At the DFT-LDA level, the (111) surface of YPb3 [Pm-3m] (14.1 Å film) shows a work function of 3.97 eV.
According to r2SCAN meta-GGA, the (111) surface of L12 TaCo₃ [Pm3̄m, cubic] (film thickness 6.2 Å) has a work function of 5.04 eV.
At the r2SCAN meta-GGA level, the (100) surface of LaCu₂Sn₂ [P4/nmm, tetragonal] (film thickness 9.0 Å) shows a work function of 4.12 eV.
According to GGA-PBEsol, the (001) surface of Mg₂ZnSi₂ [P2/c, monoclinic] (film thickness 6.7 Å) has a work function of 3.78 eV.
According to revPBE, the (010) surface of Ti₂SiGe [P6̄m2, hexagonal] (film thickness 7.0 Å) has a work function of 3.27 eV.
According to HSEsol, the (0001) surface of WSn2 [P6222] (10.0 Å film) (remark: doubtful: the k-mesh, or the interpolation on it, may be too coarse) has a work function of 4.15 eV.
According to optB88-vdW, the (110) surface of HfTaC₂ [P4/mmm, tetragonal] (film thickness 4.5 Å) has a work function of 3.31 eV.
According to DFT-LDA, the (0001) surface of Ni3Sn [P63/mmc] (10.5 Å film) has a work function of 4.85 eV.